Formula	System	Theory	Remark	¹⁷O quadrupole coupling C_Q (eQV_zz/h) [MHz]
amorphous InGaZnO4 with a low mass density of 5.53 g cm⁻³	O atom (bonded to 1 In, 1 Ga and 2 Zn; 2.82 Å from the defect) at interstitial H (charge -1; as a hydroxyl; nearest metals Ga at 2.4 Å, Ga at 2.5 Å, Zn at 2.5 Å, Zn at 2.7 Å and In at 2.9 Å)	LAK on r²SCAN geometries	such values missed their lab check; a learned potential made the glass; metals trap two of the electrons, and in HSE06 such forms are almost never as stable as charge +1; includes a lasting rearrangement of the glass	1.40